DFT results

DFT (r2SCAN) predicts that a monoclinic magnesium beryllium telluride MgBe<sub>2</sub>Te<sub>3</sub>(010) slab (space group Cc) has a surface energy γ of 0.40 J/m^2.
DFT (r2SCAN) predicts that Ca3N2 (space group Ia-3) has a G of 36 GPa and an E-modulus of 93 GPa.
r2SCAN+rVV10 predicts that tetragonal manganese gallium selenide MnGa<sub>2</sub>Se<sub>4</sub> (space group I-4) has a G of 22 GPa and an E-modulus of 56 GPa.
DFT (r2SCAN) gives tetragonal scandium copper silicide ScCu<sub>2</sub>Si<sub>2</sub> (space group I4/mmm) a density of 5.24 g/cm3, a decomposition energy ΔE<sub>d</sub> (compound minus competing phases) of -35 meV/atom, a cohesive energy per atom of 4.76 eV per atom and an electronic density of states at the Fermi level N(E<sub>F</sub>) of 0.20 per eV per atom.
r2SCAN+rVV10 predicts that triclinic MgZr(PO<sub>4</sub>)<sub>2</sub>·4H<sub>2</sub>O (space group P-1) has a density of 2.73 g/cm3, a decomposition energy ΔE<sub>d</sub> (compound minus competing phases) of -10 meV/atom and a cohesive energy per atom of 4.87 eV per atom.
Experimentally, IrSbS (P213) has a density of 10.45 g/cm³ (pyrite type, 298 K, ordered, X-ray density). DFT (r2SCAN) gives tolovkite (IrSbS) a density of 10.26 g/cm3, a decomposition energy ΔE<sub>d</sub> (compound minus competing phases) of -110 meV/atom and a cohesive energy per atom of 4.80 eV per atom.
DFT (r2SCAN) gives the (111) surface plane of orthorhombic Y<sub>3</sub>Ru intermetallic (space group Pnma) a work function Φ of 2.88 eV.
DFT (r2SCAN) gives C2N2 (space group Pbca) a density of 1.23 g/cm3, a decomposition energy ΔE<sub>d</sub> (compound minus competing phases) of 736 meV/atom and a cohesive energy per atom of 5.47 eV per atom.
DFT (r2SCAN) predicts that MnSn (space group P4/nmm) has a magnetic moment of 1.78 Bohr magnetons per atom.
DFT (r2SCAN) predicts that the (021) surface of Th2Al2C3 (space group Pnnm) has a surface energy γ of 1.53 J/m^2.
DFT (r2SCAN) predicts that a K2NiF4-type K<sub>2</sub>CoF<sub>4</sub>(001) slab has a valence band maximum below the vacuum level of 3.28 eV.
hybrid DFT (HSE06) predicts that double perovskite Sr<sub>2</sub>NdRuO<sub>6</sub> (remark: 4f levels left out) has a calculated E<sub>gap</sub> of 2.49 eV.
DFT (r2SCAN) gives hexagonal yttrium platinum boride YPt<sub>2</sub>B (space group P6<sub>2</sub>22) a density of 12.49 g/cm3, a decomposition energy ΔE<sub>d</sub> (compound minus competing phases) of -84 meV/atom, a cohesive energy per atom of 6.50 eV per atom and an electronic density of states at the Fermi level N(E<sub>F</sub>) of 0.20 per eV per atom.
DFT (r2SCAN) predicts that cubic calcium manganese zirconium fluoride Ca<sub>3</sub>MnZr<sub>4</sub>F<sub>24</sub> (space group Pm-3m) has a calculated E<sub>gap</sub> of 4.22 eV.
DFT (r2SCAN) predicts that hexagonal lutetium rhodium boride LuRh<sub>3</sub>B<sub>2</sub> (space group P6/mmm) has a density of 10.88 g/cm3, a cohesive energy per atom of 6.27 eV per atom and an electronic density of states at the Fermi level N(E<sub>F</sub>) of 0.347 per eV per atom.
DFT (r2SCAN) gives Ni7AlAs2 (space group I4/mmm) an E<sub>f</sub> of -0.31 eV per atom.
r2SCAN+U+rVV10 predicts that Li2Cu5Si4O14 (space group P-1) has a density of 4.18 g/cm3 and a decomposition energy ΔE<sub>d</sub> (compound minus competing phases) of 21 meV/atom.
DFT (r2SCAN) predicts that C11b Ti<sub>2</sub>Pd has a compression modulus of 152 GPa.
DFT (r2SCAN) gives the (30-1) surface plane of monoclinic Fe<sub>7</sub>Ni<sub>3</sub> intermetallic (space group C2/m) a work function Φ of 4.79 eV.
DFT (r2SCAN) predicts that Ag2Ga2Se3S (space group C2) has a cell volume per atom of 23.9 Å³ per atom.
When ZnTe (F-43m) is measured, the density is 5.65 g/cm³ and the cohesive energy is 109 kcal/mol. DFT (r2SCAN) gives sphalerite ZnTe (treated as non-magnetic) a density of 5.61 g/cm3 and a cohesive energy per atom of 2.44 eV per atom.
DFT (r2SCAN) predicts that the (110) surface plane of cubic MnCu<sub>4</sub>Sn intermetallic (space group F-43m) has a work function Φ of 4.29 eV.
DFT (r2SCAN) predicts that a tetragonal calcium platinum silicide CaPt<sub>4</sub>Si<sub>2</sub>(201) slab (space group P4<sub>2</sub>/mnm) has a work function Φ of 4.31 eV.
r2SCAN+U+rVV10 predicts that orthorhombic rubidium cobalt iodide Rb<sub>3</sub>CoI<sub>5</sub> (space group Pnma) has an E<sub>f</sub> of -1.26 eV per atom.